a-InZnO (In:Zn = 1:3), O atom (bonded to 2 In and 2 Zn; 3.84 Å from the defect) at an O vacancy holding one H (charge +1; as H on metal; the missing O was bonded to 3 In and 1 Zn; nearest metals In at 2.0 Å, In at 2.3 Å, Zn at 2.6 Å, In at 2.7 Å and In at 3.6 Å) | LAK on r2SCAN geometries (remark: such values missed their lab check; a learned potential made the glass) | oxygen-17 quadrupolar coupling C_Q 1.66 MHz
amorphous In-Ga-Zn oxide (In:Ga:Zn = 10:1:1), O atom (bonded to 3 In; 3.64 Å from the defect) at interstitial H (charge -1; as H on metal; nearest metals Zn at 1.9 Å, Ga at 2.0 Å, In at 2.1 Å, In at 3.1 Å and In at 3.1 Å) | DFT-r2SCAN (remark: such values missed their lab check; a learned potential made the glass; usually not the lowest form at this charge) | oxygen-17 quadrupolar coupling C_Q 3.83 MHz | quadrupole asymmetry parameter η 0.80
amorphous In-Ga-Zn oxide (In:Ga:Zn = 1:2:1), O atom (bonded to 2 In and 2 Ga; 2.86 Å from the defect) at an O vacancy holding one H (charge -1; as H on metal; the missing O was bonded to 1 In and 2 Ga; nearest metals Ga at 1.9 Å, In at 2.0 Å, Ga at 2.5 Å, Zn at 2.7 Å and In at 3.1 Å) | LAK on r2SCAN geometries (remark: such values missed their lab check; a learned potential made the glass; metals trap two of the electrons, and in HSE06 such forms are almost never as stable as charge +1; includes a lasting rearrangement of the glass) | oxygen-17 quadrupolar coupling C_Q -2.16 MHz
amorphous Ga-Zn oxide (Ga:Zn = 1:1), O atom (bonded to 2 Ga and 2 Zn; to 2 Ga and 1 Zn without the defect; 2.77 Å from the defect) at an O vacancy holding one H (charge -1; as H on metal; the missing O was bonded to 2 Ga and 1 Zn; nearest metals Ga at 1.2 Å, Ga at 1.7 Å, Zn at 2.7 Å, Ga at 3.5 Å and Zn at 3.6 Å) | DFT-r2SCAN (remark: such values missed their lab check; a learned potential made the glass; metals trap two of the electrons) | oxygen-17 quadrupolar coupling C_Q 3.65 MHz | quadrupole asymmetry parameter η 0.83
amorphous In-Ga-Zn oxide (In:Ga:Zn = 2:1:3), O atom (neighbours In at 2.06 Å (which has 6 O), In at 2.09 Å (6 O), In at 2.16 Å (6 O); 3.84 Å from the defect) at an O vacancy holding one H (charge -1; as H on metal; the missing O was bonded to 1 In and 3 Zn; nearest metals In at 1.6 Å, Zn at 2.0 Å, Zn at 2.0 Å, Zn at 2.2 Å and Zn at 3.1 Å) | HSE06 on r2SCAN geometries (remark: such values missed their lab check; a learned potential made the glass; it may ionize in a larger cell; metals trap two of the electrons, and in HSE06 such forms are almost never as stable as charge +1) | oxygen-17 quadrupolar coupling C_Q 4.25 MHz | quadrupole asymmetry parameter η 0.83
amorphous In-Ga-Zn oxide (In:Ga:Zn = 3:2:1), O atom (bonded to 1 Ga and 3 Zn; 2.71 Å from the defect) at an O vacancy holding one H (charge +1; as H on metal; the missing O was bonded to 1 In, 1 Ga and 2 Zn; nearest metals In at 2.0 Å, Zn at 2.1 Å, Zn at 2.3 Å, Ga at 2.5 Å and In at 3.6 Å) | HSE06 on r2SCAN geometries (remark: such values missed their lab check; a learned potential made the glass; includes a lasting rearrangement of the glass) | oxygen-17 quadrupolar coupling C_Q -2.46 MHz
In-Ga-Zn oxide (amorphous, 3:1:2 metal atomic ratio), O atom (neighbours Ga at 1.89 Å (which has 4 O), In at 2.10 Å (5 O), In at 2.18 Å (6 O), In at 2.33 Å (5 O); 2.7 Å from the defect) at interstitial H (charge -1; as H on metal; nearest metals In at 1.9 Å, In at 2.0 Å, Zn at 2.3 Å, Zn at 2.8 Å and In at 3.2 Å) | HSE06 on r2SCAN geometries (remark: such values missed their lab check; a learned potential made the glass; usually not the lowest form at this charge) | oxygen-17 quadrupolar coupling C_Q 2.93 MHz | quadrupole asymmetry parameter η 0.76
a-InGaO (In:Ga = 1:1), O atom (bonded to 1 In and 2 Ga at 1.94 to 2.04 Å), quenched structure 7, no defects | LAK on r2SCAN geometries (remark: such values missed their lab check; a learned potential made the glass) | oxygen-17 quadrupolar coupling C_Q 5.36 MHz
a-GaZnO (Ga:Zn = 2:1), O atom (bonded to 3 Ga; 3.67 Å from the defect) at interstitial H (charge -1; as H on metal; nearest metals Ga at 1.6 Å, Zn at 1.8 Å, Ga at 3.0 Å, Ga at 3.1 Å and Ga at 3.2 Å) | LAK on r2SCAN geometries (remark: such values missed their lab check; a learned potential made the glass; usually not the lowest form at this charge; includes a lasting rearrangement of the glass) | oxygen-17 quadrupolar coupling C_Q 5.86 MHz
amorphous InGaZnO4 (cooled at 270 K/ps), O atom (bonded to 1 In, 1 Ga and 2 Zn; to 2 In and 2 Zn without the defect; 3.76 Å from the defect) at an O vacancy holding one H (charge -1; as H on metal; the missing O was bonded to 1 In, 1 Ga and 2 Zn; nearest metals Ga at 1.7 Å, Zn at 1.9 Å, In at 2.1 Å, Zn at 2.2 Å and Zn at 3.4 Å) | LAK on r2SCAN geometries (remark: such values missed their lab check; a learned potential made the glass; metals trap two of the electrons, and in HSE06 such forms are almost never as stable as charge +1) | oxygen-17 quadrupolar coupling C_Q 2.19 MHz
a-InGaO (In:Ga = 1:2), O atom (bonded to 2 In and 2 Ga; 2.78 Å from the defect) at an O vacancy holding two H (charge +2; as one H on metal and a hydroxyl; the missing O was bonded to 3 Ga; nearest metals Ga at 2.0 Å, Ga at 2.1 Å, Ga at 2.3 Å, Ga at 2.8 Å and Ga at 3.1 Å) | LAK on r2SCAN geometries (remark: such values missed their lab check; a learned potential made the glass) | oxygen-17 quadrupolar coupling C_Q 1.79 MHz
In-Ga-Zn oxide (amorphous, 1:4:1 metal atomic ratio), O atom (bonded to 1 In, 1 Ga and 2 Zn at 1.94 to 2.22 Å), quenched structure 5, no defects | r2SCAN with semicore states (remark: such values missed their lab check; a learned potential made the glass; the sign means little, as η is near 1) | oxygen-17 quadrupolar coupling C_Q 2.47 MHz